Simulation summary

With DFT (r2SCAN), we obtain for Ag₄Ga₄ScZr₃ [C2/m] a crystallographic density D_x of 7.767 g/cm^3, an average nearest-neighbor distance ⟨d_NN⟩ of 2.720 Å, a lattice parameter a of 14.80 Å, a length of lattice vector b of 4.487 Å, a unit-cell parameter c of 7.787 Å and a cell angle beta (conventional cell) of 121.7 deg.

With r²SCAN-L, we obtain for 1T-S₂V (+1.2% uniaxial strain along [11-20]) a magnetic moment per atom of 0.32 μB per atom.

Measurements on Cu0.75Ni0.25 (alloy, Fm-3m) find a band gap of 0 eV (metallic, no gap). With DFT (LDA), we obtain for Cu₃Ni [Cmmm] a calculated VBM–CBM gap of 0.00 eV.

Calculations on AlMgNiRu [F-43m] with DFT (PBEsol) yield an elastic stiffness c44 of 104.1 GPa, a direction-averaged Drude plasma frequency of 5.356 eV, a directionally averaged resistivity–mean free path product of 10.65 10⁻¹⁶ Ω m², a Poisson's ratio from the Hill-averaged bulk and shear moduli of 0.264, an isotropic aggregate V_P of 6.390 km/s and a polycrystalline transverse sound velocity of 3.621 km/s.